DFT results

## Re$_3$Hf/a-HfO$_2$
r2SCAN results
remark: a learned potential made the glass; this method failed a lab check: effective work function on HfO₂
effective work function (EWF): 3.78 eV